Calculated properties

L12 ScGa3 [#221] (at the r2SCAN equilibrium geometry) was studied in r2SCAN + spin-orbit coupling + Boltzmann transport with a constant relaxation time (remark: the same calculation in r2SCAN missed its lab check on Hall coefficients for a constant mean free path), where its ordinary low-field Hall coefficient RH at 295 K (negative for electrons) equals -2.94 ×10⁻¹⁰ m³/C.